{"formula": "InGaZnO4 (amorphous)", "case": "In atom (bonded to 5 O; 3.43 Å from the defect) at interstitial H (charge +1; as a hydroxyl; nearest metals Zn at 2.3 Å, Ga at 2.5 Å, Zn at 2.6 Å, Ga at 2.7 Å and Zn at 3.4 Å)", "xc": "DFT-r2SCAN", "remark": "not checked against measurements; a learned potential made the glass; without the cell's charged background, about 0.2 eV higher per unit of positive charge; with the core hole its sign may differ", "In 1s binding energy shift in the initial-state approximation, relative to the In mean in the pristine film [eV]": -0.12, "change in the atom's initial-state In 1s binding energy on introducing the defect [eV]": 0.22}